Calculated properties

When a Sn atom occupying an Al lattice site (site 4 of 4) in CaMg₃Al₈ (space group P3m1) (1/24 substitution) is calculated with PBEsol, the energy of substitution is 0.15 eV. We ran PBEsol on an Y atom occupying a Ra lattice site in RaSrHfSnO₆ (space group F4̄3m) (1/4 substitution) (remark: doubtful: the cell isn't fully relaxed) and found that its energy of substitution is 2.11 eV. When a substitutional Li atom (6-fold site) in α-B (1/48 substitution) is calculated with PBEsol, the energy of substitution is 3.75 eV. When a Hg atom occupying an Ag lattice site in Ca₂Mg₃Ag (space group P6₃/mmc) (1/6 substitution) is calculated with LDA (remark: doubtful: it includes the strain energy of another functional's geometry), the energy of substitution is -1.02 eV. We ran PET-OMat-S (machine-learned potential) on an Al atom occupying a B lattice site (site 1 of 6) in B₈N₃P₄As (space group Pmm2) (1/32 substitution) and found that its energy of substitution is -0.12 eV. When an Al atom occupying a Ti lattice site (site 1 of 2) in HfTi₄Se₈Te₂ (space group P3̄m1) (1/12 substitution) is calculated with r2SCAN+rVV10, the energy of substitution is 1.86 eV. We ran r²SCAN on a Ge atom occupying an As lattice site in Pd₂AsTe (space group P2₁/c) (1/8 substitution) and found that its energy of substitution is -0.20 eV. When a Pd atom occupying an In lattice site in rock salt InP (1/16 substitution) is calculated with N12, the energy of substitution is -0.45 eV. We ran r²SCAN on a Ca atom occupying an Y lattice site (next to 3 As and 3 Bi) in Y₆As₂SbBi₃ (space group P1̄) (1/18 substitution) and found that its energy of substitution is 0.64 eV. When Cd substituting for Ti (site 1 of 2) in γ-Ti3O5 (space group C2/c) (1 in 12) is calculated with PET-OMAD-S (machine-learned potential), the energy of substitution is 4.03 eV. When a C atom occupying a B lattice site in Sc₂FeIr₅B₂ (space group P4/mbm) (1/8 substitution) is calculated with SevenNet-0 (machine-learned potential), the energy of substitution is 2.05 eV. When a N atom occupying a C lattice site (site 1 of 4) in SnSi₇C₈ (space group C2) (1/24 substitution) is calculated with r²SCAN, the energy of substitution is -0.09 eV. We ran PBEsol on an In atom occupying a Sn lattice site in FrSnTe₃ (space group P1̄) (1/6 substitution) and found that its energy of substitution is 0.19 eV. We ran PET-OMAD-S (machine-learned potential) on a Pb atom occupying a Ti lattice site in Ti₂AlC MAX phase (1/16 substitution) and found that its energy of substitution is 4.66 eV. When a Bi atom occupying a Si lattice site (site 4 of 4) in CoPd₃Si₄ (space group Pm) (1/16 substitution) is calculated with LDA (remark: doubtful: it includes the strain energy of another functional's geometry), the energy of substitution is 2.47 eV. We ran MACE-MPA-0 (machine-learned potential) on Te substituting for I (next to 4 K and 2 Na) in K3Na2I5 (space group Immm) (1 in 15) and found that its energy of substitution is 2.07 eV. When a Ni atom occupying a Si lattice site in Ag₂ZnSiO₄ (space group Pc) (1/4 substitution) is calculated with r2SCAN+rVV10, the energy of substitution is 7.91 eV. We ran LDA on a Ge atom occupying a Ga lattice site in chalcopyrite AgGaTe₂ (1/8 substitution) and found that its energy of substitution is 1.33 eV. When a Bi atom occupying a Te lattice site in BeZn₃Te₄ (space group I4̄2m) (1/16 substitution) is calculated with MACE-MPA-0 (machine-learned potential), the energy of substitution is 1.64 eV. When a Ni atom occupying a Si lattice site in linzhiite (FeSi₂) (1/16 substitution) is calculated with PBEsol, the energy of substitution is 0.49 eV. When a Pd atom occupying a Pt lattice site (site 1 of 2) in Ti₆Pt₇Al₁₆ (space group Fm3̄m) (1/7 substitution) is calculated with r²SCAN, the energy of substitution is 0.87 eV. We ran PET-OMAD-S (machine-learned potential) on an Y atom occupying a Sr lattice site in SrAg₂Si₂ (space group I4/mmm) (1/5 substitution) and found that its energy of substitution is -0.62 eV. We ran WC on a C atom occupying a P lattice site (site 3 of 3) in InAl₃P₃As (space group Pmm2) (1/12 substitution) (remark: doubtful: it includes the strain energy of another functional's geometry) and found that its energy of substitution is 2.54 eV. We ran r2SCAN+rVV10 on Pd substituting for Cu in BaNiCu2 (space group R-3m) (1 in 16) (remark: doubtful: it includes the strain energy of another functional's geometry) and found that its energy of substitution is -0.72 eV. We ran HSE06 on Li substituting for Mg in SrMg2Rh (space group Cmcm) (1 in 16) and found that its energy of substitution is 0.40 eV. We ran LDA on a vanadium atom occupying a Nb lattice site in NbPd₂Al₃ (space group P4/mmm) (1/4 substitution) (remark: doubtful: it includes the strain energy of another functional's geometry) and found that its energy of substitution is 0.42 eV. We ran PBEsol on an Al atom occupying a Sn lattice site (5-fold site) in Ba₂Ag₄InSn₃ (space group C222) (1/9 substitution) and found that its energy of substitution is 0.50 eV. When a Si atom occupying a B lattice site in Ga₃BAs₄ (space group P1) (1/4 substitution) is calculated with PBEsol, the energy of substitution is -0.36 eV. When an Ag atom occupying an In lattice site in InVO₄-V (1/4 substitution) is calculated with r²SCAN, the energy of substitution is 5.52 eV. When a Sn atom occupying an As lattice site (site 6 of 6) in Ga₈PAs₆Sb (space group Pm) (1/12 substitution) is calculated with r²SCAN, the energy of substitution is 1.72 eV. When an I atom occupying a Te lattice site (site 3 of 3) in MgZn₂Te₃ (space group Cc) (1/18 substitution) is calculated with r²SCAN, the energy of substitution is 1.60 eV. We ran SOGGA on a Ta atom occupying a Zr lattice site in ScZrRuFe (space group F4̄3m) (1/8 substitution) (remark: doubtful) and found that its energy of substitution is -0.20 eV.